hexagonal MnRu3 in #194 by r²SCAN, harmonic → lowest zone-center optical phonon frequency from r2SCAN (imaginary modes shown as negative) 125 cm⁻¹, max. phonon frequency at q = 0 (r2SCAN, without NAC) 235 cm⁻¹, lowest cell-doubling phonon frequency (r2SCAN, negative if imaginary) 94 cm⁻¹, largest-magnitude imaginary frequency in the r2SCAN phonon spectrum (shown as negative, 0 if none) 0 cm⁻¹, maximum phonon frequency (r2SCAN) 265 cm⁻¹, mode-averaged phonon frequency ω_avg from the r2SCAN meta-GGA 186 cm⁻¹
monoclinic PbPr2Si2Se8 in #9 by GW (G₀W₀@HSE06) (remark: 4f levels left out) → calculated Eg 3.13 eV
Mn3C2 in R-3c by r²SCAN → shear modulus of elasticity 109 GPa, elastic modulus (E) 283 GPa
trigonal Fe5Si in #164 by PBEsol+DMFT at 600 K with a fixed double counting, paramagnetic → energy gap from paramagnetic DMFT 0.0 eV, largest DMFT instantaneous on-site magnetic moment (z component) 2.60 μB, largest dynamically screened local magnetic moment along a single axis in the paramagnetic phase (DMFT) 2.30 μB
LiFe2F6 in P42nm by r²SCAN+U → formation energy per atom -2.74 eV/atom
orthorhombic TaCoB2(410) surface in #62, no spin by r²SCAN → work function 4.53 eV
tetragonal CaTiO3 in I4/mcm by r²SCAN → net magnetization 0.00 μB/atom
tetragonal MgNi4As2(201) surface in #136, no spin by r²SCAN → work function 4.54 eV
trigonal HfMn3 in #156 by r²SCAN → cell volume per atom 15.6 A^3/atom
monoclinic Zr5Mo in #12 by r²SCAN → density ρ 7.00 g/cm^3, energy relative to the most stable decomposition products 59 meV per atom, E_coh 5.65 eV/atom, electronic DOS g(EF) 1.18 per eV per atom
V3Ga2N in P4132, (211) surface by r²SCAN → E_surf 1.99 J/m²
monoclinic ScV2O6 in #8 by r²SCAN+U → maximum magnetic moment on an individual atom 0.70 μB, net magnetization 0.00 T, ferromagnetic stabilization energy relative to the lowest competing magnetic order -19 meV per magnetic atom